Calculated properties

| Formula | Symmetry | System | Functional | Result | experiment |
|---|---|---|---|---|---|
| matlockite-type BaFCl | P4/nmm | [001], [110] shear strain component = +3.6% | HSE12s | theoretical E_g (direct) 6.904 eV; energy difference ΔE with respect to the unstrained lattice 1.937 meV/atom; shearing stress 0.741 GPa | - |
| 4H-SnS2 | P6_3mc | (0001) plane strained biaxially by +3% | evGW0@r2SCAN | theoretical E_g (direct) 2.342 eV | unstrained SnS2 (CdI2 type, P-3m1): smallest direct gap 2.88 eV (single crystal, forbidden direct transitions, optical absorption) |